{"compound": "Sc₄RhCo₂Zn", "space_group": "No. 166", "method": "DFT (LDA)", "density of states N(E) averaged over approximately E_F ± 0.4 eV [states/eV per atom]": 0.637, "maximum local spin moment [μ_B]": 0.000}
{"compound": "V₄Mo₅(110) surface", "space_group": "No. 12", "system": "11.2 Å thick layer", "method": "MACE-MPA-0 (machine-learned potential)", "surface energy σ [J/m²]": 3.24}
{"compound": "Cr₈N", "space_group": "No. 136", "system": "neutral N vacancy defect, simulation box of 36 atoms", "method": "DFT-r2SCAN", "remark": "doubtful", "avg. 1NN radial relaxation around the defect (+ outward, − inward) [Å]": -0.086, "displacement d_max of the most displaced host atom [Å]": 0.288}
{"compound": "Ge₄STe₃", "space_group": "No. 8", "system": "Te-site I (site 1 of 4), 1 out of 12", "method": "WC", "remark": "doubtful: it includes the strain energy of another functional's geometry", "substitutional energy [eV]": 0.44}
{"compound": "Y₂ZnGa₃(112̄0) surface", "space_group": "No. 156", "system": "4.3 Å thick layer", "method": "DFT-r2SCAN", "calculated band gap [eV]": 0.00}
{"compound": "CrS₂", "space_group": "No. 160", "system": "two-dimensional (2D) nanosheet, 1-layer", "method": "HSE06+D3", "calculated lowest direct bandgap [eV]": 1.503, "harmonic mean of the directional hole effective masses [m_e]": 0.673}
{"compound": "SrAg₂Al₂", "space_group": "No. 129", "method": "DFT-r2SCAN", "density of states N(E) averaged over approximately E_F ± 0.2 eV [states/eV per atom]": 0.464}
{"compound": "MgCo₃Al₂", "space_group": "No. 123", "method": "DFT-PBEsol", "formation energy [eV/atom]": -0.35}
{"compound": "SrIr₂B₂", "space_group": "No. 70", "system": "neutral Ir vacancy defect, simulation box of 30 atoms", "method": "optB86b-vdW", "density of states N(E) averaged over approximately E_F ± 0.4 eV [states/eV per atom]": 0.249}
{"compound": "WSTe", "system": "W-site In (6-fold site) in a sheet, 1 out of 12", "method": "r2SCAN+D3(BJ)", "substitutional energy [eV]": 2.94}
{"compound": "Mg₃HgS₄", "space_group": "No. 65", "system": "S-site As (next to 2 Hg and 4 Mg), 1 out of 16", "method": "r2SCAN+D4", "remark": "doubtful: the moment doesn't fit the electron count, so bands are partly filled on this k-mesh", "total magnetic moment per cell [μ_B]": 0.556, "maximum local spin moment [μ_B]": 0.115}
{"compound": "Sr₂ZnGa₃Al₄", "space_group": "No. 115", "system": "neutral Ga-on-Al antisite (site 1 of 3), 40-atom supercell, referenced to the pure elements", "method": "DFT-PBEsol", "formation energy [eV]": -0.08}
{"compound": "Fe₄CoGa₂", "space_group": "No. 166", "method": "DFT-r2SCAN", "remark": "doubtful; without LO-TO splitting", "highest Γ-point phonon frequency [1/cm]": 286}
{"compound": "Hf₃Zr₅N₈", "space_group": "No. 156", "system": "Zr-site Ta (site 2 of 5), 20% Ta doping", "method": "BEEF-vdW", "density of states N(E) averaged over approximately E_F ± 0.4 eV [states/eV per atom]": 0.275}
{"compound": "HfS₃", "space_group": "No. 11", "system": "S-site Ni (site 3 of 3), 8.33% Ni doping", "method": "HISS+SOC", "calculated maximum gap around the Fermi energy [eV]": 1.861, "calculated energy separation between the highest filled and lowest empty states [eV]": 1.861, "experimental value": "undoped HfS3 (ZrSe3 type, P21/m): optical gap 2.8 eV (optical absorption)"}
{"compound": "ScPdGa4", "space_group": "P21/m", "system": "Ge substituting for Ga (5-fold site), 1 in 16", "method": "rMS-RPBEl", "density of states N(E) averaged over approximately E_F ± 0.4 eV [states/eV per atom]": 0.308}
{"compound": "InAl₂Se₃", "space_group": "No. 12", "method": "HSE06+D3", "atomic volume [Å3/atom]": 27.1}
{"compound": "LaSc₂Ni(110) surface", "space_group": "No. 123", "system": "9.2 Å thick layer", "method": "DFT-r2SCAN", "electron work function [eV]": 3.08}
{"compound": "Sc2Sb2S3Te3", "space_group": "Pm", "method": "PET-OMAD-S+D3(BJ) (machine-learned potential)", "Θ_D (elastic) [K]": 231.4}
{"compound": "HfCuGe₂(101) surface", "space_group": "No. 129", "system": "3.5 Å thick layer", "method": "DFT-PBEsol", "surface energy σ [J/m²]": 1.62}
{"compound": "CsSnS₃", "system": "thin (110)-oriented layer, about 7 Å thick, with selenium in place of the outermost sulfur", "method": "DFT-HSE06", "electron affinity (EA) [eV]": 2.78}
{"compound": "Cr12SnSi3", "space_group": "Fm-3", "method": "DFT-r2SCAN", "theoretical density [g/cm³]": 7.267, "lattice parameter a [Å]": 9.109, "average bond length from Si to its 12 closest atoms [Å]": 2.516, "average bond length from Sn to its 12 closest atoms [Å]": 2.641}
{"compound": "MoPtPdNi", "space_group": "P4mm", "system": "neutral Mo vacancy, 32-atom cell, from the pure elements", "method": "DFT-r2SCAN", "formation energy [eV]": 2.22}
{"compound": "ZrSHBr", "space_group": "R3m", "system": "sheet, 1 layer", "method": "HSE06+D3(BJ)", "remark": "doubtful", "E_vac − E_VBM [eV]": 7.30}